amorphous InGaZnO4 (cooled at 270 K/ps), In atom (bonded to 6 O; 3.86 Å from the defect) at an O vacancy (charge 0; the missing O was bonded to 1 In, 1 Ga and 2 Zn; nearest metals Ga at 1.5 Å, Zn at 1.8 Å, In at 2.3 Å, Zn at 2.6 Å and Ga at 3.4 Å) by DFT-r2SCAN (remark: such values missed their lab check, which had only other elements; a learned potential made the glass; the structure isn't a minimum in HSE06; includes a lasting rearrangement of the glass) → ¹¹⁵In quadrupole coupling C_Q (eQV_zz/h) 140 MHz, asymmetry η<sub>Q</sub> of the quadrupole coupling tensor 0.48
amorphous SiO2 with 4.1 OH per nm², etch step (*O)3SiF + HF(g) + H2O(g) → (*O)2SiF2 + *OH + H2O(g) (HF breaking the Si-O back bond, with H2O as the proton's relay), at a site where one Si atom starts bonded to F at 1.58, O at 1.60, O at 1.61, O at 1.63 Å, 1.45 nm² cell by HSE06-D3(BJ)//r2SCAN+rVV10 (remark: not checked against measurements; one patch of a glass that a learned potential made; one site of one small amorphous model; the reference surface relaxed to a lower form; the surface is metastable, as it has a lower form) → coadsorption energy of the two molecules before reaction (negative = bound) -1.13 eV, reaction energy from the separated reactants to the separated products -1.30 eV, E(adsorbed products) − E(separated reactants) -1.97 eV, desorption energy of the product molecule 0.67 eV
Si(100)-p(2×2) + 6.8 H/nm², adsorbed on the bare buckled-dimer surface, cell area 1.18 nm² by RPBE//r2SCAN+rVV10 (remark: r2SCAN+rVV10 missed its lab check on level shifts) → surface-modification-induced change in vacuum level relative to the electrostatic potential at the slab center -0.32 eV
O-precovered Ru(0001) (0.25 ML, hcp sites, 2×2), Si atom (bonded to 2 H and 2 Cl) of intact adsorbed SiH2Cl2, adsorbed at a surface density of 0.99 × 10¹⁴ per cm² by PBEsol ΔSCF on r2SCAN+rVV10 geometries (remark: its lab check passed, but had no case like this; at best metastable, as a reacted form is lower) → binding energy E<sub>b</sub> of the silicon 2p3/2 level with respect to the Fermi energy after calibration to one experimental line 101.77 eV
aminated m-HfO<sub>2</sub>(001) with 3.8 bridging NH<sub>2</sub>/nm² and 3.8 bridging OH/nm², surface Hf atom (bonded to 6 O; 1.7 Å below the adsorbate-free surface's top heavy atom) beside reacted SiMe3Cl (split into C3H9Si (on N) and Cl (on Hf)), adsorbed at a surface density of 0.95 × 10¹⁴ per cm² by PBEsol ΔSCF on r2SCAN+rVV10 geometries (remark: its lab check passed, but had no case like this; the surface is metastable, as it has a lower form; its calibration, in a metal, may not carry over; other products may be lower; less sure for a transition metal in a compound) → Hf 4f7/2 core ionization energy (relative to the vacuum level of the surface with no adsorbate, calibrated using one experimental peak) 20.47 eV
Ir [Fm-3m], free-standing 1.16 nm thick (100) film, 6 atomic layers, with 6.7 Cl atoms/nm² adsorbed in an ordered layer on the top face, 300 K, current along [001] by PBEsol + non-self-consistent spin-orbit coupling on rescaled r2SCAN geometries (remark: not checked against measurements) → ballistic conductance per unit width G/W 17.6 G₀/nm, specific ballistic conductance G<sub>b</sub>/A 1.19 ×10¹⁵ S/m², specific ballistic conductance (G/A) divided by its bulk value 0.609, conductivity ratio σ/σ<sub>bulk</sub> assuming equal, constant relaxation times 0.368, ballistic conductance relative to the clean film along the same crystal direction 0.778
amorphous In-Ga-O with In:Ga = 3:1, O atom (of those within 4 Å) whose 1s level changes most at an O vacancy holding one H (charge +1) by DFT-r2SCAN (remark: such values missed their lab check; a learned potential made the glass; some sites include a lasting rearrangement of the glass) → mean absolute ¹⁷O NQCC (C_Q) of 12 oxygen sites 3.74 MHz, ¹⁷O NMR quadrupolar coupling magnitude abs(C_Q), lowest of 12 sites 1.58 MHz, maximum magnitude of the ¹⁷O quadrupolar coupling constant C_Q over 12 sites 6.83 MHz, SD (1σ) of abs(C_Q) for ¹⁷O over 12 sites 1.59 MHz, ¹⁷O NMR quadrupolar coupling magnitude abs(C_Q), averaged over the 3 sites with 2 O–In and 1 O–Ga bonds each 4.39 MHz, size of the quadrupole coupling C_Q of ¹⁷O (mean over the 4 sites where it's bonded to 4 In) 2.65 MHz
gas-phase dissociative electron attachment e⁻ + Ge(O)Me → GeO + CH3⁻ by CCSD(T)//ωB97X-D3(BJ) (remark: not checked against measurements) → thermochemical threshold at 0 K 0.40 eV
bare Mo(110), ordered monolayer of the carboxylic acid C11H5F17O2 (R-COOH → RCOO* + ½ H2, R = 1H,1H,2H,2H-perfluorodecyl), 3.58 molecules per nm², 1 per cell by r2SCAN+rVV10 on rev-vdW-DF2 geometries (remark: not checked against measurements; a carboxylate has bent over, and binds through its carbon too) → monolayer formation energy per molecule from the uncoated substrate and the vapor (negative values favorable) -3.25 eV
a-InGaZnO (In:Ga:Zn = 2:1:1), In atom (bonded to 6 O at 2.12 to 2.41 Å), sample 4, generated by quenching, no defect introduced by r2SCAN with semicore states (remark: such values missed their lab check, which had only other elements; a learned potential made the glass; the sign means little, as η is near 1) → ¹¹⁵In quadrupole coupling C_Q (eQV_zz/h) 150 MHz
bare Rh(111) facet, reaction WCl5 → WCl4* + Cl* (dissociative adsorption), surface supercell of 0.99 nm² by r2SCAN+rVV10 (remark: this method missed its lab check on barriers; r2SCAN+rVV10's magnetism here may be an artefact) → surface reaction barrier from the adsorbed reactant, E<sub>act</sub> 0.16 eV, apparent activation energy (TS relative to the separated reactants) -4.42 eV, activation energy of the reverse reaction 0.35 eV
process CoOI(g) + e⁻ → CoO(g) + I⁺(g) + 2e⁻ by B2GP-PLYP-D3(BJ)//ωB97X-D3(BJ) (remark: not checked against measurements; includes a large, rough spin-orbit shift; spin-contaminated) → thermochemical threshold at 0 K 13.79 eV